Simulation summary

compound & space group & functional & R(450 nm) [%] & R(550 nm) [%] & R(633 nm) [%] & R(650 nm) [%] \\
\hline
SrCaMg$_2$Sn$_2$ & P3m1, No. 156 & r²SCAN & 55 & 58 & 60 & 59 \\
BaNi2P4 & Fddd & r²SCAN & 41 & 43 & 42 & 42 \\
Zr$_5$Si$_2$Bi & I4/mcm, No. 140 & r²SCAN & 43 & 46 & 46 & 46 \\
Ba$_4$Au$_3$Al & Pmm2, No. 25 & r²SCAN & 34 & 45 & 55 & 56 \\
La$_3$Au$_2$In & P4/mmm, No. 123 & r²SCAN & 52 & 61 & 61 & 60 \\
Ba$_2$AgZn$_4$Si$_3$ & P$\bar{4}$m2, No. 115 & r²SCAN & 54 & 54 & 53 & 52 \\
Ni5Se8 & F-43m & r²SCAN & 49 & 52 & 55 & 55 \\
Ca$_3$Ir$_2$As$_3$ & Cmcm, No. 63 & r²SCAN & 35 & 41 & 43 & 43 \\